Computed values

[r²SCAN] Ag₂Te₂O₇ in No. 74: calculated band-gap energy = 0.00 eV
[HSE06] C2F6 in R-3: calculated band-gap energy = 11.17 eV